Calculated properties

4H-carborundum in P6$_3$mc, vanadium-for-Si substitution paired with a C vacancy defect, 4H polytype, charge 0, spin 1/2, on the hexagonal site of C and the hexagonal site of Si, about Cs symmetry, nucleus: Si with 3 C at 1.86 to 1.90 Å, 2.79 Å from the atom with the most spin, mean of 2 alike; PBEsol on HSE06 geometries (remark: the isotropic part lacks core polarization); isotropic ²⁹Si hyperfine coupling a: -23.1 MHz; axial ²⁹Si hyperfine coupling b (A∥ = a + 2b): -6.33 MHz